First-principles data

We ran PBE on a (110) slab of tetragonal CuBS2 (I-42d) (slab thickness = 5.3 Å) and found that its ionisation energy is 5.6 eV.

When a (100) slab of tetragonal KLaTi2O6 (I-42m) (slab thickness = 8.3 Å) is calculated with PBE, the ionisation energy is 5.9 eV.

We ran PBE+D3(BJ) on the (11-20) surface of Ge3Si2C (P3m1) (7.4 Å film) and found that its ionisation energy is 4.6 eV.

We ran HSE06@PBE on a thin (110)-oriented layer of PbSe (thickness ≈ 9 Å) and found that its ionisation energy is 5.1 eV.